Sn₄Cu₂Au [R3̄m], (101̄1) slab, 11.2 Å thin film; DFT-r2SCAN; E_vac − EF: 4.3 eV
SnTa [P2₁3], (001) slab, 10.8 Å thin film; optB88-vdW; E_vac − EF: 4.3 eV
corundum-type vanadium sesquioxide, (101̄1) slab, 4.0 Å thin film; BEEF-vdW; E_vac − EF: 4.5 eV [experiment: V2O3 (R-3c): work function = 4.9 eV (photoemission spectroscopy)]
Sc₃S₂ [R3̄c], (0001) slab, 8.8 Å thin film; DFT (LDA); E_vac − EF: 4.3 eV
CuGe2P3 [Cc], (010) surface, 17.0 Å film; DFT-r2SCAN (remark: doubtful); E_vac − EF: 4.8 eV
Cu₄Pt₅ [I4/mmm], (100) slab, 16.1 Å thin film; DFT (LDA); E_vac − EF: 5.2 eV
Y₃Ge₂ [P4/mbm], (101) slab, 3.7 Å thin film; DFT-PBEsol; E_vac − EF: 3.1 eV
AlZn₃Y₄ [R3̄m], (101̄0) slab, 7.2 Å thin film; DFT (LDA); E_vac − EF: 2.9 eV
Sn₂Nb [I4/mmm], (001) slab, 9.3 Å thin film; DFT-r2SCAN; E_vac − EF: 4.0 eV
Co₂Ge₃O₈ [C2/m], (100) slab, 9.5 Å thin film; DFT-PBEsol; E_vac − EF: 4.8 eV
Al₂CuTi [R3̄m], (112̄0) slab, 7.1 Å thin film; DFT (LDA); E_vac − EF: 4.0 eV
V2Sn [I4/mmm], (110) surface, 11.4 Å film; DFT-r2SCAN; E_vac − EF: 4.5 eV
ZnTi₂N [Cmcm], (001) slab, 8.3 Å thin film; rVV10; E_vac − EF: 4.1 eV
Zn₃Pt [Pmmn], (100) slab, 4.4 Å thin film; DFT-PBEsol; E_vac − EF: 4.5 eV
ScRhPtIn, (100) film, about 11 Å thick, with Sn for the outermost In; BEEF-vdW; E_vac − EF: 4.1 eV
Fe5Sb4 [I4/m], (110) surface, 19.6 Å film; DFT-r2SCAN (remark: doubtful); E_vac − EF: 4.6 eV
Sc4RhInGa2 [R-3m], (11-20) surface, 7.1 Å film; optPBE-vdW; E_vac − EF: 4.1 eV
In₅Ir [I4/mcm], (100) slab, 7.1 Å thin film; DFT-r2SCAN; E_vac − EF: 4.1 eV
Zn₅Ag₂Rh [I4/mmm], (100) slab, 9.8 Å thin film; DFT-PBEsol; E_vac − EF: 4.5 eV
HfTa2C2 [Immm], (010) surface, 4.3 Å film; DFT-PBEsol; E_vac − EF: 3.8 eV
Pt4Sn [Imma], (001) surface, 22.0 Å film; DFT-HSE06; E_vac − EF: 4.9 eV
NiCo, (001) slab, t_film ≈ 8 Å, surface ∥ parent {10-11}_hex; HLE17; E_vac − EF: 5.0 eV
RuNb₂ [P3̄m1], (112̄0) slab, 9.0 Å thin film; DFT-HSE06; E_vac − EF: 4.5 eV
MoTaSi [Pnma], (100) slab, 3.4 Å thin film; DFT-PBEsol; E_vac − EF: 3.9 eV